Compound	Symmetry	Method	Result
Cd₅MgSSe₅	No. 146	PET-MAD-S 1.6 (machine-learned potential)	VRH shear modulus G 14.30 GPa; E_VRH 39.14 GPa; elastic modulus C11 72.02 GPa; elastic modulus C12 41.80 GPa; elastic modulus C13 35.58 GPa; elastic modulus C33 78.65 GPa
CaCd₂In	No. 225	PET-OMAD-S (machine-learned potential)	VRH shear modulus G 10.79 GPa; E_VRH 29.85 GPa; elastic modulus C11 46.69 GPa; elastic modulus C12 40.64 GPa; elastic modulus C44 23.39 GPa; Hill-averaged Poisson ratio 0.383
Y₂AlC	No. 166	PET-OMat-S (machine-learned potential)	VRH shear modulus G 39.05 GPa; E_VRH 96.45 GPa; elastic modulus C11 129.3 GPa; elastic modulus C12 36.06 GPa; elastic modulus C13 23.89 GPa; elastic modulus C33 120.7 GPa
SrCa2Zn2Ga2	R-3m	PET-OMat-S (machine-learned potential)	VRH shear modulus G 22.13 GPa; E_VRH 53.59 GPa; elastic modulus C11 82.57 GPa; elastic modulus C12 16.67 GPa; elastic modulus C13 20.84 GPa; elastic modulus C33 29.08 GPa
In₄Al₃As₂Bi₅	No. 160	PBEsol	VRH shear modulus G 17.43 GPa; E_VRH 46.02 GPa; elastic modulus C11 67.07 GPa; elastic modulus C12 32.27 GPa; elastic modulus C13 27.09 GPa; elastic modulus C33 77.45 GPa
Mg₄Al	No. 71	SevenNet-l3i5 (machine-learned potential)	VRH shear modulus G 9.19 GPa; E_VRH 25.63 GPa; Hill-averaged Poisson ratio 0.395; speed of sound (longitudinal, polycrystalline) 5.245 km s⁻¹; polycrystalline shear wave velocity 2.185 km s⁻¹; Debye characteristic temperature from elastic data 264.9 K
Y₂RuMg	No. 123	MACE-MPA-0 (machine-learned potential)	VRH shear modulus G 26.14 GPa; E_VRH 64.67 GPa; elastic modulus C11 106.2 GPa; elastic modulus C12 28.27 GPa; elastic modulus C13 29.95 GPa; elastic modulus C33 35.60 GPa
CsInH₄	No. 216	PET-OMAD-S (machine-learned potential)	VRH shear modulus G 6.00 GPa; E_VRH 10.56 GPa; elastic modulus C11 10.92 GPa; elastic modulus C12 -1.19 GPa; elastic modulus C44 5.96 GPa; Hill-averaged Poisson ratio -0.119